Simulation summary

Task: estimate the rev-vdW-DF2 result for Tl2SeS [Ima2, No. 46].
Answer: energy relative to the composition-weighted average of TlSe and TlS in their I4/mcm forms 4.795 meV per atom

Q: What does DFT-HSE06 give for Tl4Se3S [Fmm2, No. 42] (remark: doubtful: it includes the strain energy of another functional's geometry)?
A: The energy relative to the composition-weighted average of TlSe and TlS in their I4/mcm forms is 2.621 meV per atom.